Computed values

| formula | case | theory | remark | core-level O 1s binding-energy shift (relative to its element's mean in the defect-free film) [eV] |
|---|---|---|---|---|
| amorphous 2:2:1 indium-gallium-zinc oxide | O atom (neighbours Zn at 1.97 Å (which has 4 O), In at 2.10 Å (5 O), In at 2.15 Å (5 O), In at 2.55 Å (6 O); 3.25 Å from the defect) at interstitial H (charge -1; as H on metal; nearest metals Ga at 1.6 Å, In at 2.7 Å, Zn at 2.8 Å, In at 3.1 Å and Ga at 3.5 Å) | HSE06 ΔSCF on r2SCAN geometries | not checked against measurements; a learned potential made the glass; usually not the lowest form at this charge; includes a lasting rearrangement of the glass; without the cell's charged background, about 0.2 eV higher per unit of positive charge | 0.62 |